[r²SCAN] rhombohedral Zn9Pd2Sc (space group R-3m): enthalpy of formation = -0.29 eV/atom
[r²SCAN] tetragonal SnPt2BaSb (space group P4/nmm): enthalpy of formation = -0.89 eV/atom
[r²SCAN+rVV10] orthorhombic Na3I2Br (space group Immm): enthalpy of formation = -1.57 eV/atom
[r²SCAN+U] triclinic NpCeNa2Cl8 (space group P-1): enthalpy of formation = -2.36 eV/atom